## TiPtNiMg (F-43m)
SevenNet-0 (machine-learned potential) results
E_form: -0.69 eV/atom

## Ag5PO4F2 (Amm2), +1.5% axial strain in the [100] direction
DFT-HSE06 results
calculated band-gap energy: 1.60 eV

## AgSbSe2 (R-3m)
DFT-HSE06 results
remark: doubtful: it includes the strain energy of another functional's geometry
E_form: -0.19 eV/atom
measured: AgSbSe2 (Fm-3m): formation enthalpy -91 kJ/mol (298 K, EMF)

## ZrNbSn2S8 (Pm)
r²SCAN+D3(BJ) results
DOS within ~0.4 eV of E_F: 0.208 states/eV per atom